First-principles data

formula	space group	system	functional	remark	result
ZrTiW₄(110)	F4̄3m	-	RPBE	-	ΔE_O (RPBE) -2.77 eV; ΔE_C (RPBE) -0.17 eV; carbon adsorption energy minus oxygen adsorption energy calculated with the RPBE functional 2.61 eV
Fe₅Ge(0001)	P3̄m1	-	RPBE	-	ΔE_O (RPBE) -0.169 eV
HfTaFe₄(0001)	P3̄m1	-	RPBE	-	ΔE_O (RPBE) -2.093 eV
YPt₅As(112)	P4/mmm	slab: large	RPBE	-	ΔE_O (RPBE) 0.65 eV
Bi₄InS₇(001)	Cm	-	RPBE	relaxed again to a c axis 10% longer than its try's	ΔE_O (RPBE) 1.92 eV; RPBE adsorption energy of CO -0.05 eV; RPBE adsorption energy of O relative to that of CO 1.97 eV
RbPt₂Te₃(0001)	R3̄m	-	RPBE	relaxed again to a c axis 10% longer than its try's	ΔE_O (RPBE) 1.79 eV; RPBE adsorption energy of CO -0.08 eV; RPBE adsorption energy of O relative to that of CO 1.87 eV
Ca₂Ni₂₁B₆(100)	Fm3̄m	-	RPBE	-	ΔE_O (RPBE) -0.86 eV; RPBE adsorption energy of CO -1.84 eV; RPBE adsorption energy of O relative to that of CO 0.98 eV
MnFeB₃(131)	Cmcm	-	RPBE	-	ΔE_O (RPBE) -0.514 eV
NiCu2	P-3m1	(0001) surface	RPBE	-	ΔE_O (RPBE) 1.06 eV
Rh₂Ge(210)	Pnma	-	RPBE	-	ΔE_O (RPBE) 0.99 eV; RPBE adsorption energy of OH 0.45 eV; RPBE adsorption energy of O relative to that of OH 0.55 eV
LaZn₂Al₂(112)	I4/mmm	-	RPBE	-	ΔE_O (RPBE) -1.58 eV; RPBE adsorption energy of CO -0.54 eV; RPBE adsorption energy of O relative to that of CO -1.04 eV
Zr₂CN(101̄4)	R3̄m	-	RPBE	-	ΔE_O (RPBE) 0.029 eV